With GGA-PBE, we obtain for PdNi3Si4 (space group Pm) (remark: doubtful: it includes the strain energy of another functional's geometry) a formation energy of -0.46 eV atom⁻¹.
With rev-vdW-DF2, we obtain for hexagonal Mo₃S₈Ti (space group P6̄m2, #187) a formation energy of -1.10 eV atom⁻¹.
With LDA, we obtain for orthorhombic N₈Sn₃Zr₃ (space group Imm2, #44) (remark: doubtful: it includes the strain energy of another functional's geometry) a formation energy of -0.90 eV atom⁻¹.
Calculations on hexagonal CuPt (space group P6̄m2, #187) with PW91 yield a formation energy of -0.14 eV atom⁻¹.
With MACE-MPA-0 (machine-learned potential), we obtain for monoclinic Cu₂InO₄Sc (space group P2/m, #10) a formation energy of -1.87 eV atom⁻¹.
When WO3 (P21/c) is measured, the formation enthalpy is -201.45 kcal/mol (298 K, yellow form). Calculations on tetragonal WO₃ (tungstic oxide) (space group P4̄2₁m, #113) with GGA-PBEsol yield a formation energy of -2.27 eV atom⁻¹.
Calculations on tetragonal Ag₄AuNiSn₂ (space group P4̄m2, #115) with TPSS (remark: doubtful: it includes the strain energy of another functional's geometry) yield a formation energy of -0.03 eV atom⁻¹.
With PET-MAD-S 1.6 (machine-learned potential), we obtain for monoclinic As₂AuHgPb (space group Cm, #8) a formation energy of 0.02 eV atom⁻¹.
With GGA-PBE, we obtain for orthorhombic AlCuPt (space group Imm2, #44) a formation energy of -0.60 eV atom⁻¹.
Calculations on Ca2AuAgSb4 (space group P-4m2) with r²SCAN yield a formation energy of -0.55 eV atom⁻¹.
With MACE-MPA-0+D3(BJ) (machine-learned potential), we obtain for tetragonal Al₂O₆TiY (space group I4̄2m, #121) a formation energy of -3.18 eV atom⁻¹.
With PET-OMAD-S (machine-learned potential), we obtain for tetragonal AgNa₄Tl₃ (space group P4̄m2, #115) a formation energy of -0.09 eV atom⁻¹.